bismuth scandate (BiScO3) (space group R3c, rhombohedral)
functional: SCAN
theoretical band gap: 3.36 eV